Compound; Space group; Theory; Result
Ba2NiRhIn6; R-3m; r²SCAN; DOS(EF) 0.24 per eV per atom
CuV2S4; Fd-3m; r²SCAN; DOS(EF) 0.53 per eV per atom
Y4CuAg3; P4/mmm; r²SCAN; "orbital-resolved DOS at EF for Y 4d (eV⁻¹ per Y atom) 0.75; orbital-resolved DOS at EF for Cu 3d (eV⁻¹ per Cu atom) 0.098; orbital-resolved DOS at EF for Ag 4d (eV⁻¹ per Ag atom) 0.052"
Al2TeS2; I4_1md; r2SCAN+rVV10; effective mass of electrons 0.52 mₑ